tetragonal AgCuHgPbTe4 (I-4, #82) was studied in PET-OMat-S (machine-learned potential), where its arithmetic mean of the Voigt and Reuss shear moduli equals 11.40 GPa, its Hill Young's modulus EH equals 31.09 GPa, its stiffness matrix element C11 equals 47.97 GPa, its stiffness matrix element C12 equals 33.81 GPa, its stiffness matrix element C13 equals 33.45 GPa and its stiffness matrix element C33 equals 45.08 GPa.
Within DFT-r2SCAN, Pb2CGe (R3m) (remark: without LO-TO splitting) is found to have a highest-frequency Γ mode without LO–TO splitting of 477 cm⁻¹.
tetragonal PtNi4 (I4/m, #87) was studied in MEAM (force field) (remark: without LO-TO splitting), where its highest-frequency Γ mode without LO–TO splitting equals 257 cm⁻¹.
monoclinic Cs2CaZn2Se3S (Cm, #8) (in the Cs2SrZn2Se3S lattice) was studied in DFT-HSE06, where its calculated E_gap equals 2.8 eV.